First-principles data

When a Cr-for-Al substitution (Cr_Al) in AlCV₂ (P6₃/mmc) is calculated with RPBE on r2SCAN geometries (remark: not checked against measurements), the dissolution energy of Cr with elemental bulk Cr and Al as reference states is 1.38 eV. When K on Zr's site in ZrSi2 (Cmcm) (rich limits set by the pure elements or spontaneous vacancies, ignoring other compounds) is calculated with RPBE on r2SCAN geometries (remark: not checked against measurements), the solution energy of K under Zr-rich conditions, relative to bulk K is 4.94 eV and the solution energy of K under Si-rich conditions, relative to bulk K is 3.28 eV. We ran r2SCAN on interstitial Rh in a-SiOₓ with stoichiometry parameter x = 1.75 (charge 0, mean over cells' lowest sites) (remark: not checked against measurements; the glass is a bond-switching model) and found that its incorporation energy with respect to bulk Rh is 2.33 eV and its insertion energy relative to an isolated Rh atom is -3.08 eV. We ran RPBE on r2SCAN geometries on Zn on Ni's site in NiSi2 (Fm-3m) (rich limits set by the pure elements or spontaneous vacancies, ignoring other compounds) (remark: not checked against measurements) and found that its solution energy of Zn under Ni-rich conditions, relative to bulk Zn is 2.92 eV and its solution energy of Zn under Si-rich conditions, relative to bulk Zn is 1.98 eV. When a Nb-for-Ta substitution (Nb_Ta) in CTa (Fm3̄m) is calculated with RPBE on r2SCAN geometries (remark: not checked against measurements), the dissolution energy of Nb with elemental bulk Nb and Ta as reference states is 0.05 eV. We ran optB86b-vdW on r2SCAN geometries on a Mg-for-Mo substitution (Mg_Mo) in AlMo₃ (Pm3̄n) (remark: not checked against measurements) and found that its dissolution energy of Mg with elemental bulk Mg and Mo as reference states is 1.81 eV. We ran r2SCAN on interstitial Ga in Si-rich a-SiN:H (13 at.% H) (charge +3, Fermi level at mid-gap, mean over cells' lowest sites) (remark: not checked against measurements; the glass is a bond-switching model; charge or spin leaves the guest in some cells) and found that its incorporation energy with respect to bulk Ga is 5.15 eV and its insertion energy relative to an isolated Ga atom is 2.31 eV. When V on Mo's site in Mo2N (I41/amd) is calculated with optB86b-vdW on r2SCAN geometries (remark: not checked against measurements; the host's order may not be its lowest; the perfect host can distort, which makes this less sure), the dissolution energy of V with elemental bulk V and Mo as reference states is -1.06 eV.